Calculated properties

With WC, we obtain for a (010)-oriented surface of lautite (CuAsS) (3.8 Å slab) (remark: doubtful: it includes the strain energy of another functional's geometry) a surface energy of 0.4 J m⁻². With PBE, we obtain for the (11-20) surface of LaAlH6 in R-3m (9.7 Å film) an EA of 3.1 eV. Calculations on the (0001) surface of ScInO3 in R-3 (9.7 Å film) with SevenNet-l3i5+D3(BJ) (machine-learned potential) yield a surface energy of 1.3 J m⁻². Calculations on tetragonal O6 Sr2 Ti1 Zr1 in I4/m with HSE06+D3(BJ) yield a calculated band gap of 4.4 eV. Calculations on a (11-20)-oriented trigonal ordered Ga0.5Al0.5Sb surface in P3m1 (6.5 Å slab) with PBEsol yield an ionization potential of 5.0 eV. Calculations on a (11-20)-oriented rhombohedral Al2 Ga2 In1 Sb5 surface in R3m (4.4 Å slab) with PET-OMAD-S (machine-learned potential) yield a surface energy of 0.5 J m⁻². Calculations on a (100)-oriented orthorhombic ordered Si0.5Ge0.5 surface in Pmna (4.0 Å thick hydrogen-passivated film) with PBE yield an ionization potential of 5.0 eV. With HSE06@PBE, we obtain for a (10-10)-oriented trigonal F6 K2 Pt1 surface in P-3m1 (20.4 Å slab) an EA of 2.8 eV.